r²SCAN run on gallium arsenide, interstitial Ca diffusion, path: the lowest for long-range travel, charge +2 (remark: this method missed its lab check) finished: migration volume (positive if pressure raises the barrier) = 7.2 Å3, biaxial strain sensitivity of the activation energy for migration, (001) plane, tension positive = -37 meV/%, lower limit over orientations of the slope of hopping barrier versus tensile strain, uniaxial loading along [110] = -66 meV/%, (∂E_m/∂ε)_max over orientations, uniaxial stress along [110], tension positive = 29 meV/%